Calculated properties

[rev-vdW-DF2] Ti2ZrSe6 (C2/m), sheet, thickness of 2 layers: calculated band gap = 0.00 eV
[MS-B86bl] GaIn4P2Sb3 (P1): calculated gap between filled and empty levels = 0.000 eV